| Compound | Space group | Method | ΔHf [eV per atom] |
|---|---|---|---|
| YCuSn3 | Pbcm | r2SCAN | -0.33 |